DFT results

intermetallic TaNbWMo [P4mm] by SCAN+rVV10 => volume per atom 16.4 Å^3/atom
intermetallic V8NiPd [Cmmm] by PET-OMat-S (machine-learned potential) => volume per atom 13.4 Å^3/atom
Cu2CdGeS2Te2 [Fmm2] by SevenNet-l3i5 (machine-learned potential) => compression modulus 57 GPa
tantalum tungsten vanadium carbide (Ta2WVC4) [Pmm2] by optPBE-vdW => volume per atom 10.9 Å^3/atom
InSnSb [P63mc], +1.2% uniaxial strain along [0001] by mBEEF => volume per atom 29.4 Å^3/atom
scandium zirconium nitride (ScZrN2) [P4/mmm], uniaxial strain ε = -1% along [110] by HSE06 => volume per atom 11.5 Å^3/atom
As4Se5 [P2_1/m], P = 3 GPa by r2SCAN+D3(BJ) => theoretical VBM–CBM gap 1.05 eV
Cu2GeO4 [Fddd], (110) biaxial strain, ε = +1% by HSE06 => strain along the (110) plane normal -0.756 %